formula, symmetry, theory, result
cobalt nickel phosphide CoNi3P8, R-3, DFT (PBEsol), logarithmic average phonon frequency ω_log 27.9 meV; London magnetic penetration depth of the defect-free crystal 65 nm; ξ_clean 482 nm; λ⟨ω²⟩ 510 meV²
Ti2MoC2N, P63/mmc, DFT (PBEsol), logarithmic average phonon frequency ω_log 34.5 meV; London magnetic penetration depth of the defect-free crystal 80 nm; ξ_clean 15 nm; relative spread of the superconducting gap Δ_k across the Fermi surface 43 %; λ⟨ω²⟩ 1501 meV²